Calculated properties

With r²SCAN, we obtain for PtCa3 in #182 a width of the spectral range with hyperbolic behavior of 0.00 eV, a chroma of 9, a lightness L* of 86, a redness (a*) of -4, a CIE b* of 8 and a minimum ħω_p over polarizations of 1.74 eV.